Computed values

With r2SCAN+rVV10, we obtain for a loss peak (mostly the umbrella of CH3 bonded to C) in the infrared difference spectrum (after less before, reacting groups only, field normal to the surface, 20 cm-1 line width) of the step O-H* + O-Hf(NEtMe)3* → (O)2Hf(NEtMe)2* + HNEtMe (earlier: Hf(NEtMe)4 binds at O-H and loses NEtMe as HNEtMe) on amorphous SiO2 with a surface OH density of 4.1 nm⁻² (A_cell = 1.5 nm²) (remark: not checked against measurements; one small patch, and a learned potential made the glass; the product may have lower forms) an IR band strength lost per cell, taken as that of one line with the same peak amplitude of 14 km/mol. Calculations on the gas-phase dissociative ionization e⁻ + PdMe → Pd + CH3⁺ + 2 e⁻ with B2GP-PLYP-D3(BJ)//ωB97X-D3(BJ) (remark: not checked against measurements) yield a thermodynamic energy threshold E_thr at 0 K of 11.56 eV.